1. Ca2Al3Ge (space group Pmm2, no. 25): DFT (r2SCAN) ρλ along the worst axis 26.3 ×10⁻¹⁶ Ω m²
2. K14Ba2O9 (space group P-3, no. 147): hybrid DFT (HSE06) calculated smallest direct gap 2.91 eV, calculated band gap in the presence of spin-orbit coupling 2.83 eV
3. CoMn7(PO4)12 (space group P1, no. 1): r²SCAN+U magnetization M 0.0 μ_B/atom
4. Pd6AuBi3 (space group C2/m, no. 12): DFT (r2SCAN) interband contribution to ε2 at 0.5 eV 67, interband contribution to ε2 at 0.75 eV 44, interband contribution to ε2 at 1 eV 39, interband contribution to ε2 at 1.25 eV 36, interband contribution to ε2 at 1.5 eV 30, interband contribution to ε2 at 2 eV 20
5. Sr2Zn4AlSi3 (space group P-4m2): DFT (r2SCAN) density of states at the Fermi level 0.21 per eV per atom
6. Ba2Au6Si3 (space group P-62m, no. 189): DFT (r2SCAN) ε′(633 nm) -2.7, imaginary permittivity ε″ at 633 nm 14
7. K3ErBi2Te6 (space group C2/m, no. 12): hybrid DFT (HSE06) (remark: 4f levels left out) calculated bandgap energy 2.3 eV
8. Zr3Ni12Al (space group P4/mmm, no. 123): DFT (r2SCAN) heat of formation -0.4 eV per atom
9. SrPd4In8 (space group I4/mmm): DFT (r2SCAN) reflectivity (450 nm) 57 %, reflectivity (550 nm) 63 %, reflectivity (633 nm) 65 %, reflectivity (650 nm) 66 %
10. IrHCl4 (space group C2/c, no. 15): r²SCAN+rVV10 distance between the nearest hydrogen and chlorine atoms 1.56 Å, distance between the nearest iridium and chlorine atoms 2.35 Å
11. RbCaSb (space group P4/nmm): r²SCAN+rVV10 bulk-to-shear modulus ratio 2.00, P-wave velocity VP 3.17 km s⁻¹, shear wave velocity 1.74 km s⁻¹, Debye-averaged speed of sound 1.94 km s⁻¹, Debye temperature θD 168 K, κL,min 0.31 W/(m K)
12. Y2Cr2O7 (space group I41/a, no. 88): r²SCAN+U shifted to the HSE06 gap calculated E_onset − Eg 0.27 eV, direct absorption onset at α = 10 μm⁻¹ 2.35 eV, 589 nm absorption coefficient due to k-conserving transitions 0.00 per μm, limiting efficiency of a 0.5-micrometre-thick solar cell based on the direct absorption spectrum 14.6 %
13. Mg3Zn2In2 (space group C2/m): DFT (r2SCAN) average Mg Bader charge 1.44 e, average Zn Bader charge -1.04 e, average In Bader charge -1.12 e
14. GdHBrCl (space group P-6m2, no. 187): r²SCAN+rVV10 E_hull 1 meV atom⁻¹, crystal binding energy relative to isolated atoms 4.26 eV per atom, density 5.34 g/cm³
15. AgMgGaF6 (space group P-31c): DFT (r2SCAN) main component Vzz of the EFG tensor at Ga 1.36 ×10²¹ V/m², EFG asymmetry parameter η at the Ga site 0.00, Ga NQCC (absolute value) 5.64 MHz, maximum gallium nuclear quadrupole resonance (NQR) frequency 2.82 MHz, main component Vzz of the EFG tensor at F 7.75 ×10²¹ V/m², EFG asymmetry parameter η at the F site 0.68
16. Rb2CoAuO4 (space group Amm2, no. 38): r²SCAN+U distance between the nearest cobalt and oxygen atoms 1.83 Å, distance between the nearest gold and oxygen atoms 2.00 Å, distance between the nearest rubidium and oxygen atoms 2.78 Å